| crystal | symmetry | method | heat of formation [eV per atom] |
|---|---|---|---|
| O6TaV2 | P1 | HSE06 | -2.7 |